Calculated properties

Calculations on Hf2Au3Cu [P4mm] with LDA yield an average volume per atom of 16.7 Å³/atom.